ZnSnO3 in the amorphous state, reaction Zn-O + H2O → Zn-OH + H-O of one molecule with one Zn-O bond, final state, representative 2.06 Å Zn–O bond, attacked Zn with 4 O neighbours, leaving O with 3 Zn + 1 Sn neighbours at 86°, 109°, 118° to the bond | r2SCAN+rVV10 (remark: a learned potential made the glass; other bonds change too) | Bader charge of the attacked Zn 1.30 e | Bader charge of the leaving O -1.32 e | Bader charge of the molecule's O -1.30 e | Bader charge of the transferred H 0.65 e